DFT results

amorphous InGaZnO4 quenched at 270 K/ps, O atom (bonded to 1 In and 2 Ga; 3.89 Å from the defect) at interstitial H (charge +1; as a hydroxyl; nearest metals Ga at 2.4 Å, Zn at 2.6 Å, Ga at 2.6 Å, In at 2.7 Å and In at 2.7 Å) by HSE06 on r2SCAN geometries (remark: such values missed their lab check; a learned potential made the glass) → nuclear quadrupole coupling constant C_Q of ¹⁷O 5.50 MHz